[DFT (r2SCAN)] monoclinic CrMoN5Sc2 [P2_1/m, no. 11]: net magnetization = 0.00 μ_B/atom
[DFT (r2SCAN)] tetragonal Ag2CoFe [I4/mmm, no. 139]: volumetric mass density = 9.38 g/cm^3, energy above the lowest-energy combination of other phases = 512 meV per atom, cohesion energy = 3.38 eV per atom, DOS at the Fermi level = 0.45 per eV per atom
[r2SCAN+rVV10] orthorhombic F2OSi [Pnma, no. 62]: formation energy per atom = -3.29 eV per atom
[r2SCAN+rVV10] tetragonal BeGe2P2 [P-4, no. 81]: calculated minimum direct band gap = 1.23 eV
[DFT (r2SCAN)] tetragonal H2Li2Pd [I4/mmm, no. 139]: formation energy per atom = -0.46 eV per atom
[r2SCAN+rVV10] orthorhombic CuF4Sc2Te2 [Amm2, no. 38]: volumetric mass density = 4.43 g/cm^3, energy above the lowest-energy combination of other phases = 142 meV per atom, cohesion energy = 5.02 eV per atom, DOS at the Fermi level = 0.22 per eV per atom
[r2SCAN+U] triclinic C2Li3MnO8 [P-1, no. 2]: volume = 9.8 Å³ per atom
[r2SCAN+U] CuNiHfO4 [Pc]: formation energy per atom = -2.21 eV per atom
[DFT (r2SCAN)] monoclinic B2GaPt2 [P2_1, no. 4]: volume = 12.3 Å³ per atom
[r2SCAN+U] trigonal Cu5F21Li3Na3 [P321, no. 150]: volume = 12.5 Å³ per atom
[hybrid DFT (HSE06)] orthorhombic B2C5LiN [Imm2, no. 44]: calculated minimum direct band gap = 1.73 eV
[DFT (r2SCAN)] GdCo2Ga2 [I4/mmm]: bulk modulus B0 = 100 GPa
[hybrid DFT (HSE06)] monoclinic Na5P3Sn [P2_1/c, no. 14]: net magnetization = 0.00 μ_B/atom
[r2SCAN+D4] orthorhombic BiCdLi [Pnma, no. 62], (100) surface plane: valence band maximum below the vacuum level = 3.84 eV
[r2SCAN+U] CoFe2In3AlO10 [R3m]: volume = 11.6 Å³ per atom
[DFT (r2SCAN)] monoclinic Ca2GaN3Sn [C2/m, no. 12]: formation energy per atom = -0.70 eV per atom
[r2SCAN+rVV10] ZnBe4Te5 [P42/mmc]: formation energy per atom = -0.36 eV per atom
[DFT (r2SCAN)] monoclinic FeHf2N5Zr [C2/m, no. 12]: formation energy per atom = -1.42 eV per atom
[DFT (r2SCAN)] MgMnNi4 [F-43m], (100) surface: WF = 4.35 eV
[r2SCAN+rVV10] monoclinic LaO5W [P2_1/c, no. 14]: formation energy per atom = -2.76 eV per atom
[DFT (r2SCAN)] triclinic KMoO2 [P-1, no. 2]: formation energy per atom = -1.75 eV per atom
[r2SCAN+U+rVV10] monoclinic Mo2NiO7 [C2/c, no. 15]: formation energy per atom = -1.79 eV per atom
[r2SCAN+U] Fe2O(SO4)2·8H2O [P-1]: rigidity modulus = 8 GPa, Young's modulus of elasticity = 20 GPa
[DFT (r2SCAN)] orthorhombic Cu2LaV2 [Pmmm, no. 47]: formation energy per atom = -0.01 eV per atom
[r2SCAN+U] hexagonal FeO6Sc3 [P-6m2, no. 187]: max. atomic moment = 3.81 μB, volume magnetization μ0M = 0.00 T, energy advantage of parallel spin alignment over the best alternative arrangement = -207 meV per magnetic atom
[r2SCAN+rVV10] hexagonal Ba5S4Te [P6_3/mmc, no. 194]: net magnetization = 0.00 μ_B/atom
[DFT (r2SCAN)] monoclinic CrMgS2 [C2/c, no. 15]: volume = 17.3 Å³ per atom
[r2SCAN+rVV10] trigonal As2GeMg [P3m1, no. 156]: net magnetization = 0.00 μ_B/atom
[DFT (r2SCAN)] ThPaZr2Sb2 [I4mm]: net magnetization = 0.00 μ_B/atom
[r2SCAN+rVV10] orthorhombic Fe4S3 [Pmma, no. 51]: volume = 16.9 Å³ per atom
[r2SCAN+rVV10] monoclinic GeSe4Si [P2_1, no. 4]: calculated minimum direct band gap = 2.08 eV
[DFT (r2SCAN)] TcNi2B2 [C2/m]: bulk modulus B0 = 287 GPa